Simulation summary

Task: estimate the rev-vdW-DF2 result for W_4 on H-terminated α-cristobalite SiO2(101) (Si-H density 4.9 nm⁻²) (most stable configuration found, no reaction with the surface) (remark: the same calculation in r2SCAN+rVV10 missed its lab check; rests on an intact structure that is metastable against reacting with the surface).
Answer: binding energy per atom against isolated adatoms (positive if bound) 3.97 eV, energy to detach one atom as an isolated adatom 5.69 eV, energy per atom relative to the bulk metal 4.36 eV and binding energy per atom against free atoms (positive if bound) 4.37 eV